Calculated properties

1. Ba6SrPt (C2/m): r2SCAN ΔHf -0.23 eV atom⁻¹
2. Y2ScAs2 (P4/mbm): r2SCAN ΔHf -1.37 eV atom⁻¹
3. TbCo₆Ge₆ (P6/mmm, No. 191): r2SCAN ΔHf -0.20 eV atom⁻¹
4. ScHf₃Fe₄ (R3̄m, No. 166): r2SCAN ΔHf -0.07 eV atom⁻¹